Computed values

compound & case & functional & remark & E$_{ad}$ (negative values indicate attraction to the surface) [eV] \\
\hline
amorphous Al$_{2}$O$_{3}$ bearing 7.2 OH per nm², with adsorbed COS & undissociated, 0.90 molecules/nm² & rev-vdW-DF2//r²SCAN+rVV10 & not checked against measurements; one small patch, and a learned potential made the glass; the surface is metastable, as it has a lower form & -0.38 \\
acetylacetone (enol) adsorbed on α-cristobalite SiO2(101) with 2.4 OSiMe3 and 2.4 OH per nm² & undissociated, 0.61 molecules/nm² & RPA@PBEsol//r²SCAN+rVV10 & not checked against measurements; distant slab atoms move, so it may depend on the cell's size; one of several forms of this termination; at best metastable, as a reacted form is lower in r2SCAN+rVV10 & -0.55 \\
GaCl$_{3}$ adsorbed on hydroxylated m-HfO$_{2}$(-111), 2.3 terminal + 2.3 bridging OH nm⁻² & undissociated, 0.76 molecules/nm² & HSE06-D3//r²SCAN+rVV10 & not checked against measurements; counts from the monomer, though the vapour can be largely dimers & -2.86 \\
CF$_{2}$ on Si(100)-(2×1) bearing an OH–H pair on every dimer in the same-side (non-alternating) arrangement along the row & undissociated, 0.85 molecules/nm² & RPBE-D3//r²SCAN+rVV10 & not checked against measurements; at best metastable, as a reacted form is lower in r2SCAN+rVV10 & -0.32 \\